Simulation summary

Task: estimate the r2SCAN+U result for trigonal DyFeTeO6 [P-31c, trigonal].
Answer: mn* parallel to the (001) plane 14 m_0

Q: What does r2SCAN give for ZrFeAl [Amm2]?
A: The calculated VBM–CBM gap is 0.0 eV.

Task: estimate the r2SCAN result for tetragonal Mn5B3 [I4/mcm, tetragonal] (remark: metallic, and in good metals electrons carry most of the heat).
Answer: Pugh's ratio B/G 1.15, longitudinal speed of sound 7.70 km s⁻¹, shear wave velocity 4.89 km s⁻¹, average sound velocity 5.38 km s⁻¹, Debye characteristic temperature 766 K and κ_min 2.2 W m-1 K-1

Q: What does r2SCAN give for RbAsH2 [Pmmn]?
A: The conduction-band density-of-states effective mass is 0.37 m_0, the CB effective density of states at 300 K is 5.6e+18 cm⁻³, the energy distance from the lowest conduction band to the next is 0.59 eV, the hole effective mass is 0.74 m_0, the DOS effective mass m*_DOS (holes) is 0.94 m_0 and the Nv at 300 K is 2.3e+19 cm⁻³.

Task: estimate the r2SCAN+rVV10 result for orthorhombic K2Ce2S5 [Cmce, orthorhombic].
Answer: VB1–VB2 splitting 0.00 eV

Q: What does r2SCAN give for monoclinic Y2Ni7Zn3 [P2/m, monoclinic]?
A: The density of states at the Fermi energy is 0.54 per eV per atom.

Q: What does r2SCAN give for monoclinic Mg17PdGa11 [Cm, monoclinic]?
A: The density of states at the Fermi energy is 0.35 per eV per atom.

Q: What does r2SCAN give for monoclinic Ca2Pt2GaGe3 [Cm, monoclinic]?
A: The shear modulus G is 34.7 GPa, the Young's modulus E is 88.7 GPa, the Poisson's ratio σ is 0.28, the ρ is 8.28 g cm⁻³, the bulk modulus is 51.9 GPa and the elastic anisotropy (universal index) is 2.5.

Task: estimate the r2SCAN+rVV10 result for rhombohedral K4La3US8 [R-3m, rhombohedral].
Answer: K 3p electron count per atom (filled states) 6.0, VBM-referenced center of mass of the occupied K 3p partial DOS -14.87 eV, La 5d electron count per atom (filled states) 1.7, La 4f electron count per atom (filled states) 0.2, VBM-referenced center of mass of the occupied La 4f partial DOS -2.98 eV and U 6d electron count per atom (filled states) 1.9

Q: What does r2SCAN give for Li4RhPdCd2 [P-4m2]?
A: The imaginary part of the interband dielectric function at 3 eV is 7.0 and the imaginary part of the interband dielectric function at 5 eV is 2.3.

Q: What does r2SCAN give for tetragonal Sr2Ir4AlGe3 [P-4m2, tetragonal]?
A: The shear modulus G is 54.0 GPa, the Young's modulus E is 143 GPa, the Poisson's ratio σ is 0.32, the ρ is 10.5 g cm⁻³, the bulk modulus is 134 GPa and the elastic anisotropy (universal index) is 0.13.

Q: What does r2SCAN+rVV10 give for triclinic C13H8BrClFNO [P-1, triclinic]?
A: The stiffness coefficient c44 is 7.2 GPa, the stiffness coefficient c55 is 10.1 GPa, the stiffness coefficient c66 is 5.7 GPa, the stiffness coefficient c14 is -2.3 GPa, the stiffness coefficient c15 is 4.2 GPa and the stiffness coefficient c16 is -1.4 GPa.

Task: estimate the r2SCAN result for tetragonal NiRh5Al4 [P4/mmm, tetragonal] (remark: metallic, and in good metals electrons carry most of the heat).
Answer: Pugh's ratio B/G 1.94, longitudinal speed of sound 6.51 km s⁻¹, shear wave velocity 3.60 km s⁻¹, average sound velocity 4.01 km s⁻¹, Debye characteristic temperature 506 K and κ_min 1.4 W m-1 K-1

Task: estimate the r2SCAN result for MgAu4Zn2In [R-3m].
Answer: σ_abs/V for a small spherical nanoparticle in water at λ = 400–700 nm 9.0 μm²/μm³ and σ_abs/V for a small spherical nanoparticle in water at λ = 700–1350 nm 2.4 μm²/μm³

Task: estimate the HSE06 result for TlNiPdF5 [Imma].
Answer: calculated VBM–CBM gap 2.4 eV

Task: estimate the r2SCAN result for rhombohedral AgZr3S6 [R-3, rhombohedral].
Answer: imaginary part of the interband dielectric function at 0.5 eV 4.7, imaginary part of the interband dielectric function at 0.75 eV 1.0, imaginary part of the interband dielectric function at 1 eV 0.35, imaginary part of the interband dielectric function at 1.25 eV 0.21, imaginary part of the interband dielectric function at 1.5 eV 0.19 and imaginary part of the interband dielectric function at 2 eV 3.7

Task: estimate the r2SCAN result for monoclinic NiPd6Pt2 [C2/m, monoclinic].
Answer: ΔEf 0.0 eV/atom

Task: estimate the r2SCAN result for monoclinic Hf3CuSi3 [C2/m, monoclinic].
Answer: ΔEf -0.8 eV/atom

Task: estimate the r2SCAN result for trigonal Ba3Mg2Au4In2 [P-3m1, trigonal].
Answer: indium electric field gradient (Vzz) 19.1 ×10²¹ V/m², quadrupole asymmetry parameter for indium 0.00, modulus of the indium nuclear quadrupole coupling e²Qq/h 357 MHz and In NQR frequency ν_NQR (highest line) 59.4 MHz

Task: estimate the r2SCAN+rVV10 result for C6H4Ag2N2O5 [P21/c].
Answer: N 2p electron count per atom (filled states) 3.3, VBM-referenced center of mass of the occupied N 2p partial DOS -5.51 eV, H 1s electron count per atom (filled states) 0.5 and VBM-referenced center of mass of the occupied H 1s partial DOS -7.51 eV

Task: estimate the r2SCAN result for triclinic Mg4In3Sn2 [P-1, triclinic].
Answer: In 5s electron count per atom (filled states) 1.5, occupied In 5s band center relative to the Fermi level -5.15 eV, In 5p electron count per atom (filled states) 2.5, occupied In 5p band center relative to the Fermi level -3.25 eV, Sn 5s electron count per atom (filled states) 1.7 and occupied Sn 5s band center relative to the Fermi level -7.05 eV

Task: estimate the r2SCAN result for orthorhombic Cu3O2(AsO4) [Cmc2_1, orthorhombic].
Answer: ΔEf -0.9 eV/atom

Task: estimate the r2SCAN result for rhombohedral Zn6InGa8 [R-3, rhombohedral].
Answer: density of states at the Fermi energy 0.30 per eV per atom

Q: What does r2SCAN+U give for triclinic LiWF6 [P-1, triclinic]?
A: The energy above hull (E_hull) is 0.0 meV atom⁻¹ and the ρ is 4.92 g cm⁻³.

Task: estimate the r2SCAN result for orthorhombic CaPdZn3 [Cmcm, orthorhombic].
Answer: ρ × λ (worst axis) 21.6 ×10⁻¹⁶ Ω m²

Q: What does r2SCAN give for orthorhombic Rb2AuBrF8 [Immm, orthorhombic]?
A: The ΔEf is -1.8 eV/atom.

Task: estimate the r2SCAN+rVV10 result for orthorhombic Rb4PbP2Se8 [Ibam, orthorhombic].
Answer: VB1–VB2 splitting 0.01 eV

Q: What does r2SCAN+rVV10 give for orthorhombic Cs4P3 [Cmcm, orthorhombic]?
A: The ΔEf is -0.6 eV/atom.

Q: What does r2SCAN+rVV10 give for C3H18N9O8Ta [Pc]?
A: The tantalum electric field gradient (Vzz) is -14.7 ×10²¹ V/m², the quadrupole asymmetry parameter for tantalum is 0.44, the modulus of the tantalum nuclear quadrupole coupling e²Qq/h is 1126 MHz and the Ta NQR frequency ν_NQR (highest line) is 236 MHz.

Task: estimate the r2SCAN+U result for tetragonal Ba2CaCu3O6 [P4/mmm, tetragonal].
Answer: ΔEf -1.9 eV/atom

Task: estimate the r2SCAN result for tetragonal Pd9Sn2Te [P4/mmm, tetragonal].
Answer: reflectance (λ = 450 nm) 62 %, reflectance (λ = 550 nm) 63 %, reflectance (λ = 633 nm) 64 % and reflectance (λ = 650 nm) 63 %

Task: estimate the r2SCAN result for orthorhombic Y2Cu2Ge3 [Cmcm, orthorhombic].
Answer: σ_abs/V for a small spherical nanoparticle in water at λ = 400–700 nm 12 μm²/μm³ and σ_abs/V for a small spherical nanoparticle in water at λ = 700–1350 nm 5.2 μm²/μm³